Simulation summary

gas-phase DEA channel CH$_2$FCHF$_2$ + e⁻ → CHF$_2$CHF⁻ (as loosely bound fragments) + H, parent molecule: 1,1,2-trifluoroethane | ωB97M-V//ωB97X-D3(BJ) (remark: not checked against measurements) | thermochemical threshold at 0 K 2.40 eV
the gas-phase dissociative electron attachment e⁻ + AlMe2(SiCl3) → AlMe(SiCl3) + CH3⁻ | ωB97M-V//ωB97X-D3(BJ) (remark: not checked against measurements) | thermochemical threshold at 0 K 3.50 eV